Crystal; System; Functional; Remark; Alloy formation energy referenced to the corresponding InCl and InBr sheets [meV atom⁻¹]
In4BrCl3; atomically thin sheet; DFT-PBEsol; doubtful: the cell and its end members may not have kept one structure; 5.871